added oxygen atom in amorphous Ru46W28N26, in one cell, at the most stable site, with nearby atoms W 2.00, Ru 2.07, W 2.07, W 2.21 Å away / DFT (r2SCAN) (remark: a most stable site has a host atom moved to another place, and a lower one may have been missed; a learned potential made the glass) / lowest of the three O vibrational frequencies with host atoms fixed 463 1/cm / O vibrational frequency (host atoms fixed, middle of three modes) 511 1/cm / highest of the three O vibrational frequencies with host atoms fixed 550 1/cm